DFT results

We ran r²SCAN on a neutral O vacancy in Ti2AlO in P63/mmc and found that its change of the net moment by a vacancy is 0.00 μB. We ran r²SCAN on a neutral lanthanum vacancy in lanthanum oxytelluride (La₂O₂Te) in I4/mmm and found that its change of the net moment by a vacancy is 3 μB. We ran r2SCAN+rVV10 on a neutral Ag vacancy in Ag2HgGeTe2S2 in C2 and found that its change of the net moment by a vacancy is 0.00 μB. We ran LDA on a neutral nitrogen vacancy in InHf₄N₃ in P6₃/mmc and found that its change of the net moment by a vacancy is 0.00 μB. When a neutral tellurium vacancy in AgCu₂AsTe₄ in I4̄2m is calculated with r²SCAN, the change of the net moment by a vacancy is 0.00 μB. When a neutral N vacancy in MgGa2SiN4 in I-42m is calculated with r²SCAN, the change of the net moment by a vacancy is 1 μB. We ran r²SCAN on a neutral O vacancy in BaTeO4 in P21/c and found that its change of the net moment by a vacancy is 0.00 μB. When a neutral manganese vacancy in MnPt₅Ge in P4/mmm is calculated with r²SCAN, the change of the net moment by a vacancy is -4.8 μB. We ran r²SCAN on a neutral Cr vacancy in Mg2Cr3SbS8 in R-3m and found that its change of the net moment by a vacancy is 1.92 μB. When a neutral selenium vacancy in chalcopyrite silver aluminum selenide in I4̄2d is calculated with r2SCAN+rVV10, the change of the net moment by a vacancy is 0.00 μB. We ran HSE06 on a neutral oxygen vacancy in magnesium niobate (MgNb₂O₆) in Pbcn and found that its change of the net moment by a vacancy is 0.00 μB. When a neutral Bi vacancy in Sr2BiFeSe5 in Pnma is calculated with r2SCAN+rVV10, the change of the net moment by a vacancy is 1 μB. When a neutral zinc vacancy in PdZnIn in Cmcm is calculated with r²SCAN, the change of the net moment by a vacancy is 0.00 μB. We ran r²SCAN on a neutral scandium vacancy in ScPt₇ in Fm3̄m and found that its change of the net moment by a vacancy is 0.00 μB. When a neutral beryllium vacancy in K₂BeO₂ in P2₁/c is calculated with r²SCAN, the change of the net moment by a vacancy is 0.00 μB. We ran r2SCAN+rVV10 on a neutral sulfur vacancy in stibnite-type bismuth sulfide and found that its change of the net moment by a vacancy is 0.00 μB. When a neutral tellurium vacancy in SbAs₃Te₆ in P2₁/m is calculated with r2SCAN+rVV10, the change of the net moment by a vacancy is 0.00 μB. When a neutral nitrogen vacancy in Ca₄Al₂N in Cmmm is calculated with r²SCAN, the change of the net moment by a vacancy is 0.00 μB. We ran HSE06 on a neutral oxygen vacancy in 3R-copper indium oxide and found that its change of the net moment by a vacancy is 0.00 μB. We ran r2SCAN+U on a neutral O vacancy in Li4Mn2Si3O10 in C2/c and found that its change of the net moment by a vacancy is 0.00 μB. We ran r2SCAN+rVV10 on a neutral cadmium vacancy in cadmium telluride (CdTe) and found that its change of the net moment by a vacancy is 0.00 μB. We ran r2SCAN+rVV10 on a neutral bismuth vacancy in BiSbTe₃ in R3m and found that its change of the net moment by a vacancy is 0.00 μB. We ran r2SCAN+rVV10 on a neutral silver vacancy in Ag₂GeTe₂S in Cmc2₁ and found that its change of the net moment by a vacancy is 0.00 μB. We ran r²SCAN on a neutral oxygen vacancy in Li₇TaO₆ in R3 and found that its change of the net moment by a vacancy is 0.00 μB. We ran r²SCAN on a neutral nitrogen vacancy in Zr₃WN₆ in Iba2 and found that its change of the net moment by a vacancy is 1 μB. We ran PBEsol on a neutral oxygen vacancy in II-Ni₄Nb₂O₉ and found that its change of the net moment by a vacancy is 0.00 μB. We ran r²SCAN on a neutral Sr vacancy in Sr3Au4Si4 in Immm and found that its change of the net moment by a vacancy is 0.00 μB. We ran r²SCAN on a neutral oxygen vacancy in dysprosium stannate (Dy₂Sn₂O₇) in Fd3̄m (remark: 4f moments left out) and found that its change of the net moment by a vacancy is 0.00 μB. We ran r²SCAN on a neutral oxygen vacancy in NaErTi₂O₆ in Pmc2₁ (remark: 4f moments left out) and found that its change of the net moment by a vacancy is 1.98 μB. We ran r²SCAN on a neutral B vacancy in Sr3B2S6 in C2/c and found that its change of the net moment by a vacancy is 1 μB. We ran r²SCAN on a neutral platinum vacancy in PbPtS in P2₁3 and found that its change of the net moment by a vacancy is 0.00 μB. When a neutral yttrium vacancy in Y₃HfIr₄ in P4/mmm is calculated with r²SCAN, the change of the net moment by a vacancy is 0.00 μB.